OFR2 gives hcp lutecium a D(E) averaged from about 0.4 eV below to about 0.4 eV above E_F of 1.462 states/eV per atom.
r2SCAN-L predicts that Ba3Fe2PbO9 in P-3m1, no. 164 has a D(E) averaged from about 0.4 eV below to about 0.4 eV above E_F of 0.176 states/eV per atom, a spin polarization ratio near the Fermi energy of 15.64 % and a largest on-site spin moment of 3.186 μ_B.
MGGAC gives Ti7W5 in Cmmm (+3% biaxial strain in the (001) plane) a D(E) averaged from about 0.4 eV below to about 0.4 eV above E_F of 1.328 states/eV per atom.
rSCAN gives CoCu4Al7 in Cmm2 (at 16 GPa) a D(E) averaged from about 0.4 eV below to about 0.4 eV above E_F of 0.345 states/eV per atom.
r2SCAN+D3(BJ) gives ordered Zr0.2Ti0.8Se2 in P-3m1, no. 164 (on the lattice of ZrTi4S10) a D(E) averaged from about 0.4 eV below to about 0.4 eV above E_F of 0.286 states/eV per atom, a shear modulus (VRH average) of 43.48 GPa, an E_Hill of 109.2 GPa, a single-crystal elastic constant C11 of 156.6 GPa, a single-crystal elastic constant C12 of 43.25 GPa and a single-crystal elastic constant C13 of 39.85 GPa.
HSE gives Zr2TiCo3Cu6 in Fmmm, no. 69 (-1.6% biaxial strain in the (001) plane) a D(E) averaged from about 0.4 eV below to about 0.4 eV above E_F of 0.257 states/eV per atom, an energy relative to the unstrained structure of 3.924 meV/atom and an average in-plane stress (σ_xx + σ_yy)/2 (tensile > 0) of -2.674 GPa.
LDA gives SnGe8C7 in P3m1, no. 156 a D(E) averaged from about 0.4 eV below to about 0.4 eV above E_F of 0.206 states/eV per atom.
r2SCAN+SOC gives BaCa3Rh6Cu2 in R3m (-2.4% uniaxial strain along [0001]) a D(E) averaged from about 0.4 eV below to about 0.4 eV above E_F of 0.846 states/eV per atom.